Within optPBE-vdW, rhombohedral Ga7P2Bi2Sb3 (R3m, rhombohedral) is found to have a calculated electronic band gap of 0.00 eV.

triclinic C51H33Cl3O4S4 (P1, triclinic) was studied in GW (G0W0@PBEsol), where its calculated electronic band gap equals 4.61 eV.